DFT results

Formula & Symmetry & Case & Functional & Result \\
\hline
Na2YBiTe4 & P2/m & -1% biaxial strain in the (100) plane & WC & E(ε) − E(0) 1.015 meV per atom; mean biaxial stress (tension positive) -0.505 GPa \\
trigonal BaZnO$_{2}$ (barium zinc oxide) & #152 & under uniaxial strain of -3% in the [1$\bar{1}$00] direction & PET-MAD-S 1.6 (machine-learned potential) & E(ε) − E(0) 3.832 meV per atom; uniaxial stress (+ tensile, − compressive) -2.543 GPa \\
monoclinic Sn$_{2}$SiGe$_{5}$ & #8 & +1% isotropic strain within the (001) plane & DFT-PBEsol & E(ε) − E(0) 1.706 meV per atom; mean biaxial stress (tension positive) 1.115 GPa \\
tetragonal CaPb$_{2}$SnTe$_{4}$ & #123 & +2.4% isotropic strain within the (001) plane & DFT (r2SCAN) & E(ε) − E(0) 13.15 meV per atom; mean biaxial stress (tension positive) 2.423 GPa \\